Computed values

formula  space group  functional  volume per atom [A^3/atom]
Pb4Se3Te  P21/m  r2SCAN  30.8
V3PO7  R3m  r2SCAN  11.6
Zr2RhAu6  C2/m  PET-OMat-S (machine-learned potential)  18.2
ZrNbTaAu2  Cmcm  PET-MAD-S 1.6 (machine-learned potential)  18.5
NbMo2S2Se4  Cm  r²SCAN+D3(BJ)  20.0
Cd3Zn2S5  Cm  PET-OMat-S (machine-learned potential)  23.6
Cd2HgSSeTe  C2  Stillinger-Weber (force field)  28.6
TiSSe  Cmc21  r²SCAN+D3(BJ)  20.7
In3AsS3  Cm  HSE06  28.4
CePdIn4  Cmcm  PBEsol  22.7
AgAl3  P4/nmm  PBEsol  16.3
Ag4Cu5  P-1  PBEsol  13.8